First-principles data

Within RPBE//r2SCAN+rVV10, Mo(CO)6 adsorbed on bare Cu(100) (1.01 nm² cell) (remark: not checked against measurements) is found to have an energy of molecular adsorption, with negative values meaning bound of 0.44 eV. Within transition-state theory on ωB97M-V//r2SCAN+rVV10, the reaction [C4H12NSi]* + RuCpEt(CO)2 → [C4H12NSi]Ru(C5H5)Et(CO)* + CO (RuCpEt(CO)2 = dicarbonyl(cyclopentadienyl)(ethyl)ruthenium) at a full inhibitor layer of bis(dimethylamino)dimethylsilane (bound by SiMe2(NMe2)2 + H* → SiC4H12N* + C2H7N; 2.1 per nm²), less one molecule per cell, on OH-terminated amorphous SiO$_2$ (4.1 OH nm⁻²) (supercell area 1.45 nm², p$_{gas}$ = 10 Pa) (remark: not checked against measurements; an unconfirmed saddle; one patch of a glass that a learned potential made; the reference layer relaxed to a lower form; the slab has a lower form; with estimated vibrations) is found to have a log10 of the net turnover frequency in s⁻¹ at 150 °C, neglecting competing reactions of -19.0, a log10 of the net turnover frequency in s⁻¹ at 250 °C, neglecting competing reactions of -15.6 and a log10 of the net turnover frequency in s⁻¹ at 350 °C, neglecting competing reactions of -13.3. The reaction Ru(tmm)(CO)3 → C7H5O3Ru* + H* (by C-H scission; Ru(tmm)(CO)3 = tricarbonyl(trimethylenemethane)ruthenium) at a full inhibitor layer of butanal (bound by butanal → C4H7O* + ½ H2; 6.1 per nm²), less one molecule per cell, on Co(0001) (clean surface) (supercell area 1.47 nm², p$_{gas}$ = 10 Pa) was studied in transition-state theory on optB88-vdW//r2SCAN+rVV10 (remark: not checked against measurements; an unconfirmed saddle; the inhibitors move aside, over an unknown barrier; the reference layer relaxed to a lower form; the top may be a constrained point on the way into the layer; with estimated vibrations), where its activation energy for reaction out of the adsorbed state from the Arrhenius equation at 250 °C equals 1.89 eV, its log10(k/s⁻¹) from the adsorbed state at 250 °C equals -6.0, its log10 of the reverse rate constant in s⁻¹ at 250 °C equals 8.7 and its log10 of the fraction of impinging molecules that react at 250 °C equals -19.8. The reaction Ru(EtCp)2 → Ru(EtCp)* + EtCp* (Ru(EtCp)2 = bis(ethylcyclopentadienyl)ruthenium) on bare NiSi(010) slab cut from the Pnma cell with b as its shortest edge (1.13 nm² periodic slab model) was studied in r2SCAN+rVV10 (remark: crowded by its periodic images; the slab has a lower form), where its Ru-C interatomic distance at the TS geometry (min. of 5 bonds broken in the reaction) equals 3.06 Å, its longest of the 5 scissile Ru–C bond lengths in the TS geometry equals 5.11 Å, its lower bound for the imaginary normal-mode frequency of the first-order saddle point equals 78 1/cm and its zero-point vibrational energy (ZPVE) correction to the transition-state energy vs separated reactants equals -0.07 eV. The reaction C6H6N* + H2O → aniline + OH* at a full inhibitor layer of aniline (bound by aniline → C6H6N* + ½ H2; 2.7 per nm²) on W(110) (clean surface) (supercell area 1.48 nm², p$_{gas}$ = 10 Pa) was studied in transition-state theory on r2SCAN+rVV10 (remark: this method missed its lab check on layers' densities and losses), where its log10 of the desorption rate constant of the gaseous product in s⁻¹ at 250 °C equals -5.4 and its log10 of the fraction of impinging molecules that react at 250 °C equals -14.3. Within transition-state theory on rev-vdW-DF2//r2SCAN+rVV10, the reaction Hf(NMe2)4 → C8H23HfN4* + H* (by C-H scission; Hf(NMe2)4 = tetrakis(dimethylamido)hafnium) at a full inhibitor layer of 1,3-diisopropylimidazol-2-ylidene (bound by IiPr → C9H15N2* + ½ H2; 1.9 per nm²) on bare Ru(0001) (1.57 nm² cell, gas at 10 Pa) (remark: not checked against measurements; with estimated vibrations) is found to have an activation energy for reaction out of the adsorbed state from the Arrhenius equation at 250 °C of 1.22 eV, a log10(k/s⁻¹) from the adsorbed state at 250 °C of -3.2 and a log10 of the fraction of impinging molecules that react at 250 °C of -17.2. H2 adsorbed on amorphous Si3N4 with 4.3 NH2 and 4.3 NH per nm², carrying the product of N-H* + MoCp2H2 → N-MoH2(C5H5)* + CpH (1.16 nm² periodic slab model) was studied in optB88-vdW//r2SCAN+rVV10 (remark: not checked against measurements; includes a rearrangement of the surface; one patch of a glass that a learned potential made; the slab has a lower form), where its energy of molecular adsorption, with negative values meaning bound equals -0.19 eV. Within optB88-vdW//r2SCAN+rVV10, the reaction O-H* + MoCl5 → O-MoCl4* + HCl (with that O pulled off the surface) on monoclinic HfO$_2$(-111) hydroxylated to 2.3 OH/nm² at terminal sites and 2.3 OH/nm² at bridging sites (1.31 nm² periodic slab model) (remark: r2SCAN+rVV10 missed its lab check on barriers; a lower path may exist; includes a rearrangement of the surface; other bonds change too) is found to have an E$_a$ from the adsorbed state of 1.35 eV. MoO2Cl2 adsorbed on a full inhibitor layer of aniline (bound by aniline + OH* → C6H6N* + H2O; 3.6 per nm²) on wurtzite-structure (B4) CoO(0001) with 5.7 bridging OH per nm², standing in for the native oxide of cobalt (1.40 nm² periodic slab model) was studied in rev-vdW-DF2//r2SCAN+rVV10 (remark: not checked against measurements; includes a rearrangement of the surface; this method nearly closes the oxide's gap), where its energy of molecular adsorption, with negative values meaning bound equals -1.87 eV. H2O adsorbed on a full inhibitor layer of ethanol (bound by EtOH → C2H5O* + H*; 5.1 per nm²) on clean C54-TiSi$_2$(001) (supercell area 1.57 nm², p$_{gas}$ = 10 Pa) was studied in transition-state theory on r2SCAN+rVV10 (remark: this method missed its lab check on layers' densities and losses; the reference surface relaxed to a lower form; the slab has a lower form), where its lg θ$_{eq}$ for molecular adsorption at 250 °C, with no reactions considered equals -7.4. Within rev-vdW-DF2//r2SCAN+rVV10, the reaction [C5H7O2]* + Ru(EtCp)(NC4H4) → EtCp* + [C5H7O2]Ru(NC4H4)* (Ru(EtCp)(NC4H4) = (ethylcyclopentadienyl)(pyrrolyl)ruthenium) at a full inhibitor layer of acetylacetone (enol) (bound by Hacac → C5H7O2* + ½ H2; 3.4 per nm²) on TiN(100) (clean surface) (1.78 nm² periodic slab model) (remark: not checked against measurements; from a constrained structure, not a true saddle; its electronic state is in doubt) is found to have an apparent activation energy relative to the separated reactants of 6.57 eV and an E$_a$ from the adsorbed state of 7.07 eV. Within ωB97M-V//r2SCAN+rVV10, the reaction Si-H* + Ru(dmbd)(CO)3 → Si-Ru(CO)3(dmbd·H)* (Ru(dmbd)(CO)3 = tricarbonyl(2,3-dimethylbutadiene)ruthenium) on Si(100)-(2×1), with one OH and one H on each dimer, and every OH on the same side of the row (1.18 nm² cell) (remark: not checked against measurements) is found to have a final-state energy with products adsorbed, relative to reactants at infinite separation of -0.52 eV. The reaction Ru(EtCp)(dmpd) → C14H19Ru* + H* (by C-H scission; Ru(EtCp)(dmpd) = (2,4-dimethylpentadienyl)(ethylcyclopentadienyl)ruthenium) on amorphous WO3 with 4.1 OH per nm² (a model of tungsten's native oxide) (1.46 nm² cell) was studied in rev-vdW-DF2//r2SCAN+rVV10 (remark: not checked against measurements; its electronic state is in doubt; one patch of a glass that a learned potential made), where its E(adsorbed products) − E(separated reactants), with the surface annealed equals 0.10 eV. Within transition-state theory on r2SCAN+rVV10, the reaction MoO2(acac)2 → MoO(acac)2* + O* (MoO2(acac)2 = bis(acetylacetonato)dioxomolybdenum) on Pt(111) (clean surface) (supercell area 1.67 nm², p$_{gas}$ = 10 Pa) (remark: this method missed its lab check on sticking probabilities; a higher saddle may lie on the way; an unconfirmed saddle; its electronic state is in doubt; with estimated vibrations) is found to have a log10 A (s⁻¹), reaction from the adsorbed state, 250 °C of 16.0 and a log10(k/s⁻¹) from the adsorbed state at 250 °C of 3.5. The reaction O-H* + Hf(NMe2)4 → O-Hf(NMe2)3* + HNMe2 (Hf(NMe2)4 = tetrakis(dimethylamido)hafnium) at a full inhibitor layer of acetylacetone (enol) (bound by Hacac + OH* → C5H7O2* + H2O; 2.5 per nm²) on amorphous RuO$_2$ film on Ru(0001) bearing 3.8 OH/nm² (model of the native oxide on Ru) (1.57 nm² periodic slab model) was studied in r2SCAN+rVV10 (remark: not checked against measurements; its electronic state is in doubt; one patch of a glass that a learned potential made), where its apparent activation energy relative to the separated reactants equals -1.24 eV, its E$_a$ from the adsorbed state equals 0.30 eV, its TS energy on the inhibited surface relative to that on the uninhibited surface, each at its best site equals 2.09 eV and its final-state energy with products adsorbed, relative to reactants at infinite separation equals -1.34 eV. Within ωB97M-V//r2SCAN+rVV10, the reaction GaCl3 → GaCl2* + Cl* at a full inhibitor layer of aniline (bound by aniline + OH* → C6H6N* + H2O; 4.5 per nm²), less one molecule per cell, on amorphous Al2O3 with 7.2 OH per nm² (1.11 nm² cell) (remark: not checked against measurements; one patch of a glass that a learned potential made; the slab has a lower form; the top may be a constrained point on the way into the layer) is found to have an apparent activation energy relative to the separated reactants of -0.97 eV and a TS energy on the inhibited surface relative to that on the uninhibited surface, each at its best site of 0.92 eV. Within transition-state theory on optB88-vdW//r2SCAN+rVV10, the reaction [C6H5N]H* + Ru(EtCp)2 → [C6H5N]Ru(EtCp)* + EtCpH (Ru(EtCp)2 = bis(ethylcyclopentadienyl)ruthenium) at a full inhibitor layer of aniline (bound by aniline + OH* → C6H6N* + H2O; 4.3 per nm²) on OH-terminated amorphous InGaZnO$_4$ (6.9 OH nm⁻²) (supercell area 1.16 nm², p$_{gas}$ = 10 Pa) (remark: not checked against measurements; from a constrained structure, not a true saddle; its electronic state is in doubt; one patch of a glass that a learned potential made; the final products' energy is unknown; the slab has a lower form; with estimated vibrations) is found to have a log10 of the net turnover frequency in s⁻¹ at 150 °C, neglecting competing reactions of -62.3, a log10 of the net turnover frequency in s⁻¹ at 250 °C, neglecting competing reactions of -50.6 and a log10 of the net turnover frequency in s⁻¹ at 350 °C, neglecting competing reactions of -42.7.